First-principles data

When orthorhombic Ta₆TeS₃ (No. 38) is calculated with SevenNet-l3i5 (machine-learned potential) (remark: doubtful: it includes the strain energy of another functional's geometry), the alloy formation enthalpy from the I4/mmm parent compounds Ta₃Te₂ and Ta₃S₂ is -2.893 meV atom⁻¹.